Calculated properties

[HSE06+D3] PbAsO2I (Cc): formation energy from the elements = -1.03 eV atom⁻¹
[r2SCAN] Mg3Cr2F12 (P21212): formation energy from the elements = -3.45 eV atom⁻¹
[r2SCAN] Ge5As4 (Pnma): formation energy from the elements = -0.03 eV atom⁻¹
[r2SCAN] Na5Mg4Au5Sc2Sn4O20 (P-1): formation energy from the elements = -2.01 eV atom⁻¹